Simulation summary

Crystal; Case; Functional; Remark; Result
fcc Rh(111) / 7 atomic planes of Ta-terminated WC-type TaN(0001) / fcc Rh(111) junction; listed from the bottom up, matched at 16:13:16 surface cells, strained by up to 1%, each crystal's close-packed rows turned from the last one's by 14° then 14°, the two leads twinned; r2SCAN + Landauer transport; "this method missed its lab check on sharp joins of pure metals; an idealized interface; tunneling, so only an order of magnitude; it has moments that may be an artifact"; "RA product 50.4 fΩ m²; electron reflection coefficient R (mean) 99.1 %; conductance per area from the Landauer formula 0.01968 ×10¹⁵ S/m²"
the asymmetric 24.2° tilt grain boundary about [0001], (8 -9 1 0)/(2 -1 -1 0) in hcp Ru; -; LAK + Landauer transport; the same calculation in r2SCAN missed its lab check; "RA product 0.759 fΩ m²; average probability that an electron coming from the (8 9̄ 1 0) grain is reflected 51.2 %; average probability that an electron coming from the (2 1̄ 1̄ 0) grain is reflected 53.7 %; conductance per area from the Landauer formula 0.6912 ×10¹⁵ S/m²"